Q: What does LDA give for HfZrGe2O8 (P2)?
A: The electron effective mass is 0.49 electron masses.

Task: estimate the PBE result for orthorhombic lead zirconate (Amm2) (+2% uniaxial strain along [010], other dimensions held).
Answer: electron effective mass 0.37 electron masses

Task: estimate the r2SCAN result for Sn4Se5S3 (Cm).
Answer: electron effective mass 0.35 electron masses

Q: What does r²SCAN+SOC give for BaPbHf2O6 (P4/mmm) (-0.8% biaxial strain in the (001) plane)?
A: The electron effective mass is 0.98 electron masses.

Q: What does PBEsol give for CdSn2O3 (C2/m)?
A: The electron effective mass is 0.43 electron masses.

Q: What does rev-vdW-DF2 give for orthorhombic Al2B2N3As (Pmm2) (at 6 GPa)?
A: The electron effective mass is 0.19 electron masses.

Task: estimate the PBE result for rhombohedral GeSi13 (R3m).
Answer: electron effective mass 0.27 electron masses

Experiment gives unstrained ZnS (phase not stated) an electron mass of 0.28 m_e (300 K).
Q: What does PBEsol give for hexagonal zinc sulfide (P6_3mc) (+1.5% uniaxial strain along [0001], other dimensions held)?
A: The electron effective mass is 0.17 electron masses.

Task: estimate the PBEsol result for monoclinic InGa3Al3As7 (Cm) (on the lattice of InGa3Al3P7) (remark: doubtful).
Answer: electron effective mass 0.31 electron masses

Task: estimate the PBEsol result for rhombohedral Cu3AsS3 (R3c) (remark: doubtful).
Answer: electron effective mass 0.59 electron masses

Q: What does PBE+D3(BJ) give for AuH4BiO4 (P2/m)?
A: The electron effective mass is 0.94 electron masses.

Task: estimate the PBE+D3(BJ) result for Ga4TeSe3 (P3m1) (at 1 GPa).
Answer: electron effective mass 0.08 electron masses

Task: estimate the PBE result for monoclinic Mg3CdZn2O6 (Cm) (+1% biaxial strain in the (001) plane).
Answer: electron effective mass 0.25 electron masses

Measurements on SiO2 (amorphous) find an electron mass of 0.5 m_e (film, tunnelling effective mass, thermally grown thin oxide, Fowler-Nordheim tunnelling).
Q: What does LDA+U give for low quartz (silica)?
A: The electron effective mass is 0.59 electron masses.

Q: What does r2SCAN give for tetragonal SrSe2 (I4/mmm)?
A: The electron effective mass is 0.49 electron masses.

Q: What does LDA (VWN) give for O3-sodium cobalt oxide (R-3m) (at 10 GPa) (remark: doubtful)?
A: The electron effective mass is 1.10 electron masses.

Q: What does LDA give for Zn2SSe (P3m1) (+1.5% biaxial strain in the (0001) plane)?
A: The electron effective mass is 0.14 electron masses.

Q: What does PBEsol give for Li2NbBiO6 (R-3)?
A: The electron effective mass is 0.70 electron masses.

Task: estimate the mBJ result for orthorhombic ordered Ge0.5Si0.5O2 (Cmmm) (+2% biaxial strain in the (001) plane).
Answer: electron effective mass 0.39 electron masses

Task: estimate the PBE result for Mg2GeSnO6 (Cc).
Answer: electron effective mass 0.35 electron masses

Task: estimate the PBEsol result for Mg2CdZn3O6 (Cm) (-2.25% uniaxial strain along [001]).
Answer: electron effective mass 0.20 electron masses

Q: What does GLLB-SC give for ZrSn3S8 (R-3m) (-3% uniaxial strain along [0001])?
A: The electron effective mass is 0.47 electron masses.

Task: estimate the r2SCAN result for trigonal Zn3S2Te (P3m1).
Answer: electron effective mass 0.17 electron masses

Q: What does GFN1-xTB (tight binding) give for rhombohedral Ge5Si9 (R3m)?
A: The electron effective mass is 0.33 electron masses.